Computed values

Within r2SCAN on r2SCAN+rVV10 geometries, the adsorbed product of the step N-Si(SiCl3)Cl2* + N2H4 → N-Si(SiCl3)Cl(NHNH2)* + HCl (earlier: Si2Cl6 binds at N-H and loses Cl as HCl; SiCl3 = trichlorosilyl) on β-Si3N4(0001) with 6.0 NH2 and 6.0 NH per nm² (coverage 0.67 per nm²) (remark: the product may have lower forms) is found to have a change in the vacuum energy level from the adsorbate-free to the adsorbate-covered surface of 0.51 eV.
The adsorbed product of the step O-H* + Cu(hfac)(vtms) → O-Cu(vtms)* + Hhfac (vtms = vinyltrimethylsilane) on hydroxylated monoclinic HfO2(-111), with 2.3 terminal OH and 2.3 bridging OH per nm² (coverage 0.76 per nm²) was studied in r2SCAN on r2SCAN+rVV10 geometries (remark: the product may have lower forms), where its change in the vacuum energy level from the adsorbate-free to the adsorbate-covered surface equals -0.48 eV.